MnZn3 (0001) surface (space group P6_3/mmc), thickness t = 6.5 Å | DFT (PBE) | vacuum work function 4.37 eV
TiPdSi2 (space group Pmc2_1) | optB88-vdW | density of electronic states g(E) within roughly 0.4 eV on either side of the Fermi level 0.460 states/eV per atom
Bi2Sb2Se3Te3 (space group Cm), sheet, 3 layers | HSE06@PBE | calculated VBM–CBM gap 0.58 eV
hexagonal MoSi2 | hybrid DFT (HSE06) | calculated direct band gap 1.081 eV